We ran SevenNet-0 (machine-learned potential) on the (100) surface of Pt4Cu3Sn (I4/mmm) (10.0 Å film) and found that its surface energy is 1.4 J/m2.

When a 2D form of hafnium tin sulfide (Hf<sub>2</sub>SnS<sub>6</sub>) is calculated with r2SCAN+D3(BJ)-ATM, the ionization potential is 7.0 eV.

When a (010) slab of cesium potassium cadmium fluoride (CsK<sub>2</sub>CdF<sub>5</sub>) (Immm) (9.6-Å-thick slab) is calculated with GGA-PBEsol, the electron affinity is 3.2 eV.

When TaNbSbO<sub>7</sub>F (Amm2) is calculated with LDA, the electron effective mass is 0.30 m_e.

We ran r²SCAN on ordered BaIn<sub>1.5</sub>Ga<sub>0.5</sub>O<sub>4</sub> (R-3m) (remark: doubtful: the cell and its end members may not have kept one structure) and found that its energy of mixing from BaIn2O4 and BaGa2O4 in the Fd-3m structure is 0.904 meV/atom.

When the (100) MgZn<sub>2</sub>SSe<sub>2</sub> surface (Imm2) (9.9-Å-thick slab) is calculated with PBEsol+D3(BJ), the electron affinity is 3.7 eV.

We ran GGA-PBEsol on Pd8InSn2 (Immm) and found that its density of states within about 0.4 eV of the Fermi level is 0.347 states/eV per atom, its shear modulus (Hill average) is 48.36 GPa, its Young's modulus (Hill average) is 131.6 GPa, its Poisson's ratio (Hill average) is 0.361, its longitudinal speed of sound in a polycrystal is 4.486 km/s and its transverse speed of sound in a polycrystal is 2.093 km/s.

We ran GGA-PBEsol on zirconium cobalt phosphide (Zr<sub>2</sub>Co<sub>12</sub>P<sub>7</sub>) (P-6) (remark: doubtful: the average over energy may be far from the value at the Fermi level itself, and can even change the other way) and found that its spin polarisation near the Fermi level is -15.76 %.

When ordered Zn<sub>0.5</sub>Hg<sub>0.5</sub>GeP<sub>1.5</sub>As<sub>0.5</sub> (P1) is calculated with HSE06, the calculated band gap is 1.4 eV.

When the (010) intermetallic Hf<sub>5</sub>Zn surface (Cmmm) (12.9-Å-thick slab) is calculated with GGA-PBEsol, the surface energy is 2.1 J/m2.

We ran HSE06 on a film, in (010) orientation, of manganese rhodium germanide (Mn<sub>2</sub>Rh<sub>3</sub>Ge) (slab thickness of about 13 Å, surface indexed in the ordered cell) and found that its calculated band gap is 0.0 eV.

We ran r²SCAN on the (110) surface of Cr8Ru (I4/mmm) (18.1 Å film) and found that its surface energy is 3.7 J/m2.

We ran r²SCAN on SrPtPoO<sub>6</sub> (P312) (remark: doubtful) and found that its hole mass (harmonic mean over directions) is 1.796 m_e.

When Pd on the Cu site (Pd<sub>Cu</sub>) in intermetallic NbIrCu<sub>4</sub> (F-43m) (site fraction 1/16) is calculated with rMS-RPBEl (remark: doubtful: it includes the strain energy of another functional's geometry), the substitution energy is 0.3 eV.

We ran EV93 on a neutral Au interstitial in La2Pd4AuSb3 (P-4m2) (30-atom cell) and found that its density of states within about 0.4 eV of the Fermi level is 0.438 states/eV per atom.

When As on the P site (As<sub>P</sub>) (site 5 of 5) in Ba<sub>2</sub>P<sub>7</sub>Br (P2<sub>1</sub>/m) (site fraction 1/28) is calculated with r²SCAN, the substitution energy is 0.2 eV.

When As on the C site (As<sub>C</sub>) (site 3 of 3) in AgC<sub>4</sub>N<sub>3</sub> (Ima2) (site fraction 1/32) is calculated with DD-RSH-CAM, the calculated gap between filled and empty levels is 2.891 eV, the net spin moment of the cell is 1 μB and the largest spin moment on one atom is 0.623 μB.

We ran SG4 on strontium tantalum nitride (Sr<sub>3</sub>TaN<sub>3</sub>) (Cmcm) (remark: doubtful: it includes the strain energy of another functional's geometry) and found that its formation energy is -0.9 eV/atom.

We ran HSE06 on the (10-10) surface of BaCoO2 (P3121) (11.5 Å film) and found that its ionization potential is 4.1 eV.

We ran PET-OMat-S (machine-learned potential) on intermetallic Co<sub>2</sub>IrCu<sub>3</sub>Al<sub>3</sub> (Fmm2) and found that its shear modulus (Hill average) is 69.45 GPa, its Young's modulus (Hill average) is 182.1 GPa, its highest zone-centre vibration of the computed cell is 379.1 cm⁻¹, its energy of mixing from CoCuAl and IrCuAl in the I4mm structure is 1.486 meV/atom, its Poisson's ratio (Hill average) is 0.311 and its longitudinal speed of sound in a polycrystal is 5.430 km/s.

We ran LDA on ordered Cd<sub>0.25</sub>Zn<sub>0.75</sub>S<sub>0.5</sub>Se<sub>0.5</sub> (Amm2) (remark: doubtful: it includes the strain energy of another functional's geometry) and found that its formation energy is -0.7 eV/atom.

We ran r²SCAN on a (010) slab of silver zinc gallium telluride (AgZnGaTe<sub>3</sub>) (Cm) (4.3-Å-thick slab) and found that its electron affinity is 3.3 eV.

We ran GGA-PBEsol on the (100) surface of LaS2 (Pnma) (12.1 Å film) and found that its ionization potential is 4.3 eV.

When Cu<sub>2</sub>CdSiTe<sub>3</sub>S (Pc) is calculated with HSE06, the energy of mixing from Cu2CdSiS4 and Cu2CdSiTe4 in the Pmn21 structure is 27.69 meV/atom.

We ran r²SCAN on Se substituting for As in InGa3P3As (R3m) (1 in 4) (remark: doubtful) and found that its substitution energy is 0.2 eV.

We ran LDA on As on the S site (As<sub>S</sub>) in SiSSe (C2/m) (x_As = 6.25%) and found that its net spin moment of the cell is 1 μB and its largest spin moment on one atom is 0.735 μB.

We ran GGA-PBEsol on the (101) surface of MgY8S4 (I4/m) (3.7 Å film) and found that its surface energy is 1.3 J/m2.

When intermetallic MgLa<sub>2</sub>Ir<sub>3</sub>Ga<sub>4</sub> (P-4m2) is calculated with GGA-PBEsol, the volume is 19 Å³/atom.

We ran rVV10 on a 2D form of GeBi<sub>2</sub>S<sub>2</sub>Te<sub>2</sub> (R3m) (1L) and found that its formation energy is -0.2 eV/atom.

When Mn on the Al site (Mn<sub>Al</sub>) (site 1 of 2) in D022 VAl<sub>3</sub> (x_Mn = 3.7%) is calculated with r²SCAN, the density of states within about 0.4 eV of the Fermi level is 0.304 states/eV per atom, the spin polarisation near the Fermi level is -20.63 %, the net spin moment of the cell is 6.128 μB and the largest spin moment on one atom is 3.679 μB.

When intermetallic Mn<sub>2</sub>Fe<sub>3</sub> (C2/m) is calculated with BEEF-vdW, the magnetic moment is 0.7 μB/atom.

We ran PET-OMat-S (machine-learned potential) on a neutral Ir-site vacancy (V<sub>Ir</sub>) in intermetallic BaIr (P6<sub>3</sub>/mmc) (Ba-rich case, periodic cell with 32 atoms) and found that its formation energy is 1.3 eV.